DFT results

crystal, symmetry, method, formation energy per atom [eV atom⁻¹]
Cs2ScCl5, P4/mmm, PET-OMat-S (machine-learned potential), -2.30